Simulation summary

α-cristobalite SiO2(101) surface with 4.9 single silanol groups/nm², reaction O-H* + Ti(C5Me5)(OMe)3 → O-Ti(C5Me5)(OMe)2* + MeOH (first ligand exchange), slab area 1.63 nm² per cell; RPBE//r2SCAN+rVV10 (remark: r2SCAN+rVV10 missed its lab check on barriers); activation barrier (from the adsorbed state) 0.84 eV; transition-state energy (relative to the separated reactants) 0.94 eV; reverse barrier (from the adsorbed products) 0.39 eV; overall barrier (largest rise from any state to a later one, desorption included) 0.94 eV